Simulation summary

Calculations on Hf2ZrIr6Pt3 (space group C2/m) (+1.5% biaxial strain in the (001) plane, other dimensions held) with PBEsol yield an electronic density of states near the Fermi level (within about 0.4 eV) of 0.549 states/eV per atom, an elastic strain energy of 14.67 meV per atom and an avg. in-plane stress (+ = tension) of 9.782 GPa.

Calculations on WMo2Mn (space group Imm2) with HSE06 yield an electronic density of states near the Fermi level (within about 0.4 eV) of 0.634 states/eV per atom.

Calculations on La4Ga2Sn3Ge3 (space group C2) with HISS yield an electronic density of states near the Fermi level (within about 0.4 eV) of 0.355 states/eV per atom.

With r²SCAN, we obtain for NbV3Au3 (space group P6mm) (remark: not the ground state; doubtful) an electronic density of states near the Fermi level (within about 0.4 eV) of 1.239 states/eV per atom and a Γ-point frequency of the computational cell's topmost phonon branch of 290.4 1/cm.

With r2SCAN+D3(BJ)+SOC, we obtain for ordered Cd0.75Hg0.25SbAs (space group R3m) (+4.5% biaxial strain in the (0001) plane) an electronic density of states near the Fermi level (within about 0.4 eV) of 0.387 states/eV per atom and an avg. in-plane stress (+ = tension) of 3.256 GPa.

Calculations on In3Al3As3N2Sb (space group Cm) with PBEsol yield an electronic density of states near the Fermi level (within about 0.4 eV) of 0.092 states/eV per atom.

With HSE06, we obtain for InGa6N5As2 (space group R3m) an electronic density of states near the Fermi level (within about 0.4 eV) of 0.088 states/eV per atom.

With LDA, we obtain for CaCdCu4O6 (space group Pmm2) (-1.5% biaxial strain in the (100) plane) an electronic density of states near the Fermi level (within about 0.4 eV) of 0.286 states/eV per atom.

Calculations on BaRaPdO3 (space group C2/c) with PBEsol yield an electronic density of states near the Fermi level (within about 0.4 eV) of 0.213 states/eV per atom, a polycrystalline shear modulus in the Voigt-Reuss-Hill approximation of 43.71 GPa, a Young's modulus (Voigt–Reuss–Hill average) of 113.8 GPa, a Γ-point frequency of the computational cell's topmost phonon branch of 597.0 1/cm, a Hill-averaged Poisson ratio of 0.302 and a polycrystalline longitudinal sound velocity of 4.355 km/s.

With LDA, we obtain for Ag2Al (space group Cmcm) an electronic density of states near the Fermi level (within about 0.4 eV) of 0.259 states/eV per atom.

Calculations on Pd6Au2CdAg3 (space group I4mm) with rev-vdW-DF2 yield an electronic density of states near the Fermi level (within about 0.4 eV) of 0.602 states/eV per atom.

Calculations on ordered PbGe0.5Si4.5 (space group P3m1) with OFR2 yield an electronic density of states near the Fermi level (within about 0.4 eV) of 0.186 states/eV per atom.

With MS0, we obtain for ordered Ti2BiSb2.5As0.5 (space group Amm2) (-2.4% biaxial strain in the (010) plane) an electronic density of states near the Fermi level (within about 0.4 eV) of 0.411 states/eV per atom.

With AM05, we obtain for TaIrRhZn (space group Imm2) an electronic density of states near the Fermi level (within about 0.4 eV) of 0.306 states/eV per atom.

With r²SCAN, we obtain for ScNi3B2 (space group P6/mmm) an electronic density of states near the Fermi level (within about 0.4 eV) of 0.588 states/eV per atom and a Γ-point frequency of the computational cell's topmost phonon branch of 679.9 1/cm.

Calculations on ordered ZrSiTe0.5Se0.5 (space group P4mm) with PBEsol yield an electronic density of states near the Fermi level (within about 0.4 eV) of 0.180 states/eV per atom.

With HISS, we obtain for GdCo2IrPt2 (space group Imma) an electronic density of states near the Fermi level (within about 0.4 eV) of 0.324 states/eV per atom, a near-E_F spin polarization of 1.53 % and a largest atomic spin magnetic moment of 7.005 μ_B.

Calculations on BaAuSn3 (space group I4mm) with vdW-DF3-opt2 yield an electronic density of states near the Fermi level (within about 0.4 eV) of 0.322 states/eV per atom.

With r2SCAN+rVV10, we obtain for YFeC (space group P4/nmm) an electronic density of states near the Fermi level (within about 0.4 eV) of 0.770 states/eV per atom.

Calculations on LaZn2 (space group P6/mmm) with HISS yield an electronic density of states near the Fermi level (within about 0.4 eV) of 0.757 states/eV per atom and a Γ-point frequency of the computational cell's topmost phonon branch of 173.7 1/cm.

Measurements on SrFeO3 (Pm-3m) find an ordered moment of 2.7 μB (cubic perovskite, for Fe, 77 K, stoichiometric, helical order). With HSE06, we obtain for perovskite strontium ferrate(IV) an electronic density of states near the Fermi level (within about 0.4 eV) of 0.078 states/eV per atom, a near-E_F spin polarization of 98.74 %, a Γ-point frequency of the computational cell's topmost phonon branch of 534.4 1/cm and a largest atomic spin magnetic moment of 3.638 μ_B.

With MGGAC, we obtain for Cs2PdCuCl6 (space group I4/mmm) an electronic density of states near the Fermi level (within about 0.4 eV) of 0.252 states/eV per atom.

With HSE06, we obtain for PtAl5 (space group I4/mcm) an electronic density of states near the Fermi level (within about 0.4 eV) of 0.191 states/eV per atom.

Calculations on Nb2CuAg3 (space group P-6m2) with rSCAN yield an electronic density of states near the Fermi level (within about 0.4 eV) of 0.368 states/eV per atom.

With LDA, we obtain for Sn8PbGe (space group P4/m) (remark: doubtful) an electronic density of states near the Fermi level (within about 0.4 eV) of 0.446 states/eV per atom.

With mTASK, we obtain for Fe2InB2 (space group Cmmm) an electronic density of states near the Fermi level (within about 0.4 eV) of 0.373 states/eV per atom and a largest atomic spin magnetic moment of 2.103 μ_B.

Calculations on Ca2ZnNi2 (space group C2/m) with r2SCAN+rVV10 yield an electronic density of states near the Fermi level (within about 0.4 eV) of 0.527 states/eV per atom.

With r²SCAN, we obtain for Nb2MoAl9 (space group Fmmm) an electronic density of states near the Fermi level (within about 0.4 eV) of 0.310 states/eV per atom and a Γ-point frequency of the computational cell's topmost phonon branch of 398.7 1/cm.

With PBEsol, we obtain for CaPd2Sn (space group C2/m) an electronic density of states near the Fermi level (within about 0.4 eV) of 0.478 states/eV per atom.

Calculations on yttrium dicarbide (space group Cmmm) with BEEF-vdW (remark: doubtful: the cells may differ in a second way, such as a distortion that only some of them made, so their differences needn't come from the stated change) yield an electronic density of states near the Fermi level (within about 0.4 eV) of 0.317 states/eV per atom.

With TPSS, we obtain for Pd2Si (space group I4/mmm) an electronic density of states near the Fermi level (within about 0.4 eV) of 0.458 states/eV per atom.

With HSE06, we obtain for MgSc2CSn (space group P4/mmm) an electronic density of states near the Fermi level (within about 0.4 eV) of 0.096 states/eV per atom.